Task: estimate the r2SCAN+U result for monoclinic KNiSbO4 (space group Cm, #8).
Answer: volume per atom 14.4 Å3/atom

Task: estimate the r²SCAN result for tetragonal MnRuGa2 (space group P4/mmm, #123).
Answer: B0 158 GPa